compound; case; method; remark; result
bare Cu(111); "(2,4-dimethylpentadienyl)(ethylcyclopentadienyl)ruthenium adsorbed on a full inhibitor layer of butanethiol (bound by BuSH → C4H9S* + ½ H2; 6.1 per nm²), less one molecule per cell,, 1.48 nm² cell"; transition-state theory on optB88-vdW//r2SCAN+rVV10; "not checked against measurements; with estimated vibrations"; "base-10 logarithm of the rate constant for desorption of the intact molecule in s⁻¹ at 150 °C 10.2; base-10 logarithm of the rate constant for desorption of the intact molecule in s⁻¹ at 250 °C 11.9; base-10 logarithm of the rate constant for desorption of the intact molecule in s⁻¹ at 350 °C 13.0"
amorphous SiO2 with 4.1 OH per nm²; "tris(cyclopentadienyl)lanthanum adsorbed on a full inhibitor layer of (dimethylamino)trimethylsilane (bound by SiMe3(NMe2) + H* → SiC3H9* + C2H7N; 2.8 per nm²), less one molecule per cell,, 1.45 nm² cell"; r2SCAN+rVV10; "one patch of a glass that a learned potential made; the slab has a lower form"; "shortest La–O distance between the molecule and the surface (La in the molecule, O in the surface) 3.18 Å; Δz of the precursor's La from the undisturbed layer's top heavy atom, positive above it 0.6 Å; net Bader charge of the adsorbed molecule 0.02 e"
W(110) (clean surface); "bis(tert-butylimido)bis(dimethylamido)molybdenum adsorbed on a full inhibitor layer of butanethiol (bound by BuSH → C4H9S* + ½ H2; 6.1 per nm²), less one molecule per cell,, lateral cell area: 1.48 nm²"; optB88-vdW//r2SCAN+rVV10; "not checked against measurements; the reference layer relaxed to a lower form"; ΔE_ads for the molecularly adsorbed state (negative = stable) -1.05 eV
amorphous HfO₂ with 6.7 OH/nm²; "reaction O-H* + Hf(OiPr)4 → O-Hf(OiPr)3* + iPrOH (Hf(OiPr)4 = tetraisopropoxohafnium) at a full inhibitor layer of aniline (bound by aniline + OH* → C6H6N* + H2O; 4.2 per nm²), lateral cell area 1.19 nm², under 10 Pa of gas"; transition-state theory on rev-vdW-DF2//r2SCAN+rVV10; "not checked against measurements; a surface atom is drawn up, over an unknown barrier; an unconfirmed saddle; crowded by its periodic images; one patch of a glass that a learned potential made; with estimated vibrations"; "log₁₀ of the net reaction rate per surface site (s⁻¹) at 150 °C, side reactions ignored -13.9; log₁₀ of the net reaction rate per surface site (s⁻¹) at 250 °C, side reactions ignored -12.3; log₁₀ of the net reaction rate per surface site (s⁻¹) at 350 °C, side reactions ignored -11.1"
TiN (100), bare; "reaction MoCl5 → MoCl4* + Cl* at a full inhibitor layer of acetone (bound by acetone → C3H5O* + ½ H2; 3.4 per nm²), less one molecule per cell,, lateral cell area 1.78 nm², under 10 Pa of gas"; transition-state theory on optB88-vdW//r2SCAN+rVV10; "not checked against measurements; from a constrained structure, not a true saddle; with estimated vibrations"; "Arrhenius activation energy Ea with the adsorbed state as initial state, T = 400 °C 0.94 eV; log10(k/s⁻¹) from the adsorbed state at 400 °C 6.2; log10(k_−1/s⁻¹) for the reverse step at 400 °C 11.2; log10 of the forward rate per site in s⁻¹ at 400 °C, ignoring the reverse reaction 4.1"
Ru(0001) (clean surface); "reaction [C2H3O2]* + CoCp(CO)2 → [C2H3O2]Co(C5H5)(CO)* + CO (CoCp(CO)2 = dicarbonyl(cyclopentadienyl)cobalt) at a full inhibitor layer of acetic acid (bound by AcOH → C2H3O2* + ½ H2; 7.6 per nm²), less one molecule per cell,, lateral cell area: 1.57 nm²"; optB88-vdW//r2SCAN+rVV10; not checked against measurements; reaction energy from the separated reactants to the adsorbed products 1.46 eV
Mo(110) (clean surface); "reaction InCp → C5H4In* + H* (by C-H scission; InCp = (cyclopentadienyl)indium) at a full inhibitor layer of aniline (bound by aniline → C6H6N* + ½ H2; 2.6 per nm²), lateral cell area 1.54 nm², under 10 Pa of gas"; transition-state theory on rev-vdW-DF2//r2SCAN+rVV10; "not checked against measurements; an unconfirmed saddle; the inhibitors move aside, over an unknown barrier; with estimated vibrations"; log10(k/s⁻¹) from the adsorbed state at 250 °C -6.4